DFT results

According to PET-MAD-S 1.6 (machine-learned potential), Cs₂AgInClF₅ (I4mm) has a transverse acoustic velocity vT in polycrystalline form of 1.669 km/s and a Debye temperature from elastic wave velocities of 202.5 K.